First-principles data

Calculations on the (010) surface of SnMo2O8 (P2/c) with r²SCAN yield an ionization potential of 9.03 eV.